Calculated properties

Crystal  Space group  System  Method  Result
Ni4Ca2PAs3  C222  Si(As) (4-fold site), 1 in 9  r2SCAN  density of states within about 0.4 eV of the Fermi energy 0.547 states/eV per atom
In3Pd4CaSr2  C222  K(Sr), 1 in 6  PBEsol  density of states within about 0.4 eV of the Fermi energy 0.534 states/eV per atom
MoCr7Ta4  Cmm2  close pair  MS2  density of states within about 0.4 eV of the Fermi energy 0.957 states/eV per atom
Zn8Zr3Sc  P3m1  Mg(Zr) (next to 12 Zn and 4 Zr), 1 in 9  r2SCAN  density of states within about 0.4 eV of the Fermi energy 0.788 states/eV per atom
MoNbTa2B4  Amm2  neutral H(i), 24-atom cell  PBEsol+SOC  density of states within about 0.4 eV of the Fermi energy 0.320 states/eV per atom
ScY2C  C2/c  -  r2SCAN  density of states within about 0.4 eV of the Fermi energy 1.000 states/eV per atom; isotropic shear modulus μ (Hill approximation) 33.50 GPa; E_VRH 84.62 GPa; mixing energy relative to Y3C and Sc3C in the Immm structure 33.83 meV per atom; Poisson's ratio from the Hill-averaged bulk and shear moduli 0.263; vL (polycrystal) 5.028 km/s
MoNbCN  P-6m2  -  r2SCAN  density of states within about 0.4 eV of the Fermi energy 0.353 states/eV per atom
Zn7Pt4Ba3  P-1  -  r²SCAN+D3(BJ)  density of states within about 0.4 eV of the Fermi energy 0.400 states/eV per atom
SnY4PTe2  P2/m  -  PBEsol  density of states within about 0.4 eV of the Fermi energy 0.318 states/eV per atom
Sn6Cu5Co  R-3  -  PBEsol  density of states within about 0.4 eV of the Fermi energy 0.459 states/eV per atom
MoWTa6  I4/mmm  neutral V(Mo), 32-atom cell  r²SCAN+SOC  density of states within about 0.4 eV of the Fermi energy 1.047 states/eV per atom
Sn3Sb4  C2/m  -  optB88-vdW  density of states within about 0.4 eV of the Fermi energy 0.398 states/eV per atom
B2 WMo  Pm-3m  V substituting for W, 1 in 16  r²SCAN+SOC  density of states within about 0.4 eV of the Fermi energy 0.490 states/eV per atom
In5Rh  Pmma  neutral V(In) (site 1 of 4), 24-atom cell  r2SCAN  density of states within about 0.4 eV of the Fermi energy 0.417 states/eV per atom
Ti8C3N4  C2/m  neutral V(Ti) (next to 3 C and 2 N), 30-atom cell  OFR2  density of states within about 0.4 eV of the Fermi energy 0.322 states/eV per atom
Nb3Rh  Pm-3n  Mo substituting for Rh, 1 in 8  OFR2  density of states within about 0.4 eV of the Fermi energy 0.852 states/eV per atom